Calculated properties

Task: estimate the r2SCAN result for strontium dysprosium rhodium oxide (Sr<sub>3</sub>DyRhO<sub>6</sub>) (No. 167).
Answer: C11 188 GPa, C12 76.8 GPa, C13 70.5 GPa, C33 271 GPa, C44 69.9 GPa and C14 10.8 GPa

Q: What does r2SCAN give for intermetallic SrAg<sub>2</sub>Zn<sub>3</sub> (No. 191)?
A: The C11 is 97.9 GPa, the C12 is 44.7 GPa, the C13 is 51.0 GPa, the C33 is 129 GPa and the C44 is 26.7 GPa.

Q: What does r2SCAN give for FeNi3Pt (P-1)?
A: The C11 is 347 GPa, the C12 is 136 GPa, the C13 is 159 GPa, the C22 is 346 GPa, the C23 is 150 GPa and the C33 is 341 GPa.

Task: estimate the r2SCAN result for MgB<sub>2</sub>O<sub>7</sub>H<sub>6</sub> (No. 86).
Answer: C11 91.3 GPa, C12 48.5 GPa, C13 24.8 GPa, C33 132 GPa, C44 39.4 GPa and C66 63.1 GPa

Task: estimate the r2SCAN+rVV10 result for ScPSe<sub>2</sub>S<sub>2</sub> (No. 2).
Answer: C11 88.4 GPa, C12 8.9 GPa, C13 12.7 GPa, C22 68.8 GPa, C23 9.9 GPa and C33 29.2 GPa

Q: What does r2SCAN+U give for LaNiTeO6 (C2)?
A: The C11 is 238 GPa, the C12 is 109 GPa, the C13 is 95.9 GPa, the C22 is 255 GPa, the C23 is 93.9 GPa and the C33 is 191 GPa.

Task: estimate the r2SCAN+rVV10 result for Bi<sub>5</sub>Se<sub>5</sub>S<sub>2</sub> (No. 12).
Answer: C46 0.0 GPa

Q: What does r2SCAN+rVV10 give for C17H20F2N4O3S (P1)?
A: The C24 is -13.6 GPa, the C25 is -3.2 GPa, the C26 is 0.1 GPa, the C34 is -10.0 GPa, the C35 is -2.6 GPa and the C36 is 3.5 GPa.

Task: estimate the r2SCAN result for OsPS (P21/c).
Answer: C44 126 GPa, C55 120 GPa, C66 143 GPa, C15 27.9 GPa, C25 -14.3 GPa and C35 -24.5 GPa

Task: estimate the r2SCAN+rVV10 result for cesium samarium sulfide (CsSmS<sub>2</sub>) (No. 194).
Answer: C11 81.0 GPa, C12 28.4 GPa, C13 26.3 GPa, C33 86.0 GPa and C44 25.3 GPa

Q: What does r2SCAN give for Mn2P2S7 (C2)?
A: The C46 is 2.0 GPa.

Q: What does r2SCAN give for ZnPd2PtO6 (Cmmm)?
A: The C44 is 16.1 GPa, the C55 is 67.7 GPa and the C66 is 114 GPa.

Task: estimate the r2SCAN+U result for niobium vanadium oxide (NbV<sub>2</sub>O<sub>6</sub>) (No. 1).
Answer: C24 7.3 GPa, C25 8.4 GPa, C26 -16.1 GPa, C34 0.1 GPa, C35 16.3 GPa and C36 -4.8 GPa

Task: estimate the r2SCAN result for intermetallic Ba<sub>2</sub>Au<sub>5</sub>Zn<sub>5</sub> (No. 38).
Answer: C11 91.9 GPa, C12 51.8 GPa, C13 58.1 GPa, C22 101 GPa, C23 59.7 GPa and C33 102 GPa

Task: estimate the r2SCAN result for silver palladium fluoride (AgPdF<sub>6</sub>) (No. 9).
Answer: C11 58.3 GPa, C12 28.3 GPa, C13 36.7 GPa, C22 59.3 GPa, C23 37.1 GPa and C33 77.8 GPa

Task: estimate the r2SCAN result for lanthanum platinum gold germanide (La<sub>2</sub>PtAuGe<sub>4</sub>) (No. 38).
Answer: C44 48.1 GPa, C55 46.1 GPa and C66 42.4 GPa

Task: estimate the r2SCAN result for Ga<sub>2</sub>Ge<sub>2</sub>O<sub>7</sub> (No. 12).
Answer: C11 281 GPa, C12 164 GPa, C13 137 GPa, C22 218 GPa, C23 111 GPa and C33 276 GPa

Q: What does r2SCAN+rVV10 give for C<sub>10</sub>H<sub>5</sub>BrCl<sub>2</sub>N<sub>2</sub> (No. 4)?
A: The C11 is 30.2 GPa, the C12 is 7.5 GPa, the C13 is 6.9 GPa, the C22 is 19.7 GPa, the C23 is 6.4 GPa and the C33 is 26.7 GPa.

Task: estimate the r2SCAN+rVV10 result for strontium terbium selenide (SrTb<sub>2</sub>Se<sub>4</sub>) (No. 62).
Answer: C11 73.4 GPa, C12 32.7 GPa, C13 34.2 GPa, C22 112 GPa, C23 41.2 GPa and C33 106 GPa

Task: estimate the r2SCAN result for strontium lanthanum platinum germanide (SrLaPt<sub>2</sub>Ge<sub>4</sub>) (No. 38).
Answer: C44 43.8 GPa, C55 45.7 GPa and C66 37.4 GPa

Q: What does r2SCAN give for Ca3LaMg4 (P4/mmm)?
A: The C11 is 36.0 GPa, the C12 is 26.3 GPa, the C13 is 22.8 GPa, the C33 is 37.1 GPa, the C44 is 26.9 GPa and the C66 is 30.0 GPa.

Q: What does r2SCAN+rVV10 give for LiCrP2S6 (C2/c)?
A: The C44 is 7.7 GPa, the C55 is 8.8 GPa, the C66 is 33.2 GPa, the C15 is 1.6 GPa, the C25 is -2.0 GPa and the C35 is 0.7 GPa.

Q: What does r2SCAN+rVV10 give for barium magnesium arsenide (Ba<sub>3</sub>Mg<sub>2</sub>As<sub>4</sub>) (No. 12)?
A: The C44 is 31.3 GPa, the C55 is 29.5 GPa, the C66 is 26.3 GPa, the C15 is 2.7 GPa, the C25 is -4.2 GPa and the C35 is 4.2 GPa.

Task: estimate the r2SCAN+rVV10 result for BaAuSbSe3 (P21/m).
Answer: C11 43.1 GPa, C12 31.4 GPa, C13 30.9 GPa, C22 84.3 GPa, C23 27.3 GPa and C33 77.5 GPa